Calculated properties

Calculations on Ba2AuSi (R3m) with DFT-r2SCAN yield an enthalpy of formation of -0.59 eV per atom.
With rSCAN, we obtain for CaPd$_{2}$P$_{4}$ (I4/mmm, no. 139) (remark: doubtful: it includes the strain energy of another functional's geometry) an enthalpy of formation of -0.63 eV per atom.
Calculations on VRu2Si (P4/mmm) with RPA@r2SCAN yield an enthalpy of formation of -0.51 eV per atom.
With PET-OMat-S (machine-learned potential), we obtain for Y$_{4}$SiGeS$_{2}$ (I$\bar{4}$m2, no. 119) an enthalpy of formation of -1.49 eV per atom.
Calculations on Cd$_{2}$Ge$_{2}$AsP$_{2}$Sb (C2, no. 5) with DFT-PBEsol yield an enthalpy of formation of -0.02 eV per atom.
With DFT-r2SCAN, we obtain for LaCl$_{2}$I (R$\bar{3}$m, no. 166) (remark: doubtful: it includes the strain energy of another functional's geometry) an enthalpy of formation of -2.38 eV per atom.
With AM05, we obtain for Y3Te2Se (P-3m1) an enthalpy of formation of -1.49 eV per atom.
Calculations on MgPb$_{5}$ZnTe$_{7}$ (R3m, no. 160) with MACE-MPA-0 (machine-learned potential) yield an enthalpy of formation of -0.36 eV per atom.
Calculations on Nb$_{4}$VMo (P$\bar{3}$m1, no. 164) with MACE-MPA-0 (machine-learned potential) yield an enthalpy of formation of 0.00 eV per atom.
With DFT-r2SCAN, we obtain for Ta$_{2}$Nb$_{2}$CN$_{3}$ (Pmm2, no. 25) an enthalpy of formation of -1.09 eV per atom.
Calculations on Y3LuGa3B (Cm) with MACE-MPA-0 (machine-learned potential) yield an enthalpy of formation of -0.47 eV per atom.
With DFT (LDA), we obtain for CuAuZnPbSe$_{4}$ (I$\bar{4}$, no. 82) (remark: doubtful: it includes the strain energy of another functional's geometry) an enthalpy of formation of -0.20 eV per atom.
Calculations on CaLa$_{2}$Ga$_{3}$ (P4/mmm, no. 123) with DFT-r2SCAN yield an enthalpy of formation of -0.57 eV per atom.
Calculations on Ag$_{2}$In$_{2}$S$_{3}$Se (C2, no. 5) with rev-vdW-DF2 (remark: doubtful: it includes the strain energy of another functional's geometry) yield an enthalpy of formation of -0.45 eV per atom.
With DFT-HSE06, we obtain for In$_{3}$Al$_{3}$P$_{2}$As$_{4}$ (P3m1, no. 156) an enthalpy of formation of -0.47 eV per atom.
Calculations on NaLi$_{3}$Cl$_{2}$I$_{2}$ (C2, no. 5) with LDA+SOC (remark: doubtful: it includes the strain energy of another functional's geometry) yield an enthalpy of formation of -1.69 eV per atom.
Calculations on Cs$_{4}$TlICl$_{4}$ (I4/m, no. 87) with PET-OMat-S (machine-learned potential) yield an enthalpy of formation of -1.83 eV per atom.
With DFT-r2SCAN, we obtain for Pb$_{2}$ZnSSe$_{2}$ (P$\bar{3}$m1, no. 164) an enthalpy of formation of -0.60 eV per atom.
Calculations on TiGeSi$_{2}$O$_{8}$ (Immm, no. 71) with RPA@r2SCAN yield an enthalpy of formation of -2.66 eV per atom.
With PET-MAD-S 1.6+D3(BJ) (machine-learned potential), we obtain for PN$_{2}$F$_{5}$ (P1, no. 1) an enthalpy of formation of -2.11 eV per atom.
With DFT-r2SCAN, we obtain for zinc silicon diphosphide (Pna2$_{1}$, no. 33) an enthalpy of formation of -0.40 eV per atom. In experiments on ZnSiP2 (I-42d), the formation enthalpy is -123.9 kJ/mol.
Calculations on Au$_{4}$InSn$_{3}$ (Pmm2, no. 25) with PET-MAD-S 1.6 (machine-learned potential) yield an enthalpy of formation of -0.16 eV per atom.
With WC, we obtain for Na$_{2}$Cd$_{2}$F$_{4}$BrCl (I4mm, no. 107) an enthalpy of formation of -2.12 eV per atom.
With DFT (LDA), we obtain for YPdAs (P-6m2) an enthalpy of formation of -1.20 eV per atom.
Calculations on Y$_{3}$BiSe$_{4}$F$_{4}$ (P3m1, no. 156) with rVV10 yield an enthalpy of formation of -2.55 eV per atom.
With DFT-PBEsol, we obtain for strontium fluorotitanate (R$\bar{3}$, no. 148) an enthalpy of formation of -3.66 eV per atom.
Calculations on SrPtZn$_{2}$ (R$\bar{3}$m, no. 166) with r2SCAN+SOC (remark: doubtful: it includes the strain energy of another functional's geometry) yield an enthalpy of formation of -0.59 eV per atom.
With vdW-DF3-opt2, we obtain for VIr3 (Pm-3m) an enthalpy of formation of -0.49 eV per atom.
With SevenNet-0 (machine-learned potential), we obtain for Ba2ScAsS6 (Fm-3m) an enthalpy of formation of -1.28 eV per atom.
Calculations on monoclinic indium digermanate with MS1 yield an enthalpy of formation of -1.74 eV per atom.
With DFT-HSE06, we obtain for Au$_{3}$In (P4/mmm, no. 123) an enthalpy of formation of -0.11 eV per atom.
With r2SCAN+D3(BJ), we obtain for Ag$_{2}$Ga$_{2}$Se$_{3}$Te (R3m, no. 160) an enthalpy of formation of -0.09 eV per atom.